{"formula": "monoclinic ordered Ta0.5Nb0.5C", "sg": "P2/m", "xc": "DFT (r2SCAN)", "density of states within about 0.4 eV of the Fermi level [states/eV per atom]": 0.321}
{"formula": "monoclinic Ag2NiCr2Se6", "sg": "C2/m", "case": "neutral Se vacancy (site 2 of 2), 33-atom cell", "xc": "optB88-vdW", "density of states within about 0.4 eV of the Fermi level [states/eV per atom]": 0.379, "spin polarisation near the Fermi level [%]": -2.30, "net spin moment of the cell [μB]": 0.181, "largest spin moment on one atom [μB]": 2.927}
{"formula": "NiAs-type PtSn", "case": "Mn-on-Pt substitution, 12.5% Mn", "xc": "DFT (r2SCAN)", "density of states within about 0.4 eV of the Fermi level [states/eV per atom]": 0.396, "spin polarisation near the Fermi level [%]": -6.61, "net spin moment of the cell [μB]": 3.56, "largest spin moment on one atom [μB]": 3.819}
{"formula": "orthorhombic WIr2Rh", "sg": "Amm2", "case": "neutral W vacancy (site 1 of 2), 32-atom cell", "xc": "DFT (r2SCAN)", "density of states within about 0.4 eV of the Fermi level [states/eV per atom]": 0.573}
{"formula": "tetragonal ZrNi2Si2", "sg": "I4/mmm", "case": "W-on-Zr substitution, 1 in 5", "xc": "r2SCAN+SOC", "density of states within about 0.4 eV of the Fermi level [states/eV per atom]": 0.542}
{"formula": "tetragonal Pt12AgZn3", "sg": "P4/mmm", "case": "neutral Pt vacancy (site 5 of 5), 32-atom cell", "xc": "DFT (r2SCAN)", "density of states within about 0.4 eV of the Fermi level [states/eV per atom]": 0.727}
{"formula": "tetragonal CoNi5Cu4", "sg": "P4/mmm", "case": "Zn-on-Cu substitution (site 2 of 2), 25% Zn", "xc": "DFT (r2SCAN)", "density of states within about 0.4 eV of the Fermi level [states/eV per atom]": 0.883, "spin polarisation near the Fermi level [%]": -38.56, "net spin moment of the cell [μB]": 3.55, "largest spin moment on one atom [μB]": 2.051}
{"formula": "L12 Au3Cu", "xc": "WC", "density of states within about 0.4 eV of the Fermi level [states/eV per atom]": 0.243}
{"formula": "tetragonal Nb4CoP", "sg": "P4/mcc", "case": "B-on-P substitution, 1 in 4", "xc": "DFT-PBEsol", "density of states within about 0.4 eV of the Fermi level [states/eV per atom]": 0.889}
{"formula": "tetragonal Sr2Pt4CuAl3", "sg": "P-4m2", "case": "Li-on-Cu substitution, 1 in 4", "xc": "HSEsol", "density of states within about 0.4 eV of the Fermi level [states/eV per atom]": 0.372}
{"formula": "LaRhPd2Al4", "sg": "R-3m", "case": "neutral Al-on-Rh antisite, 32-atom cell", "xc": "DFT (r2SCAN)", "density of states within about 0.4 eV of the Fermi level [states/eV per atom]": 0.435}
{"formula": "Sr2AgCu3Sb4", "sg": "P-4m2", "case": "neutral Cu vacancy (5-fold site), 30-atom cell", "xc": "optB88-vdW", "density of states within about 0.4 eV of the Fermi level [states/eV per atom]": 0.359}
{"formula": "tetragonal La3RuTe2", "sg": "I4/mmm", "xc": "MS-PBEl", "density of states within about 0.4 eV of the Fermi level [states/eV per atom]": 0.445}
{"formula": "Mo3Al2C", "sg": "P4132", "xc": "MS0", "density of states within about 0.4 eV of the Fermi level [states/eV per atom]": 0.628}
{"formula": "trigonal ordered Hf0.5Zr0.5As0.5P0.5", "sg": "P-3m1", "xc": "MS-PBEl", "density of states within about 0.4 eV of the Fermi level [states/eV per atom]": 0.261}
{"formula": "monoclinic Hf8C4N3", "sg": "C2/m", "case": "Zr-on-Hf substitution (next to 4 C and 1 N), 1 in 16", "xc": "DFT-PBEsol", "density of states within about 0.4 eV of the Fermi level [states/eV per atom]": 0.245}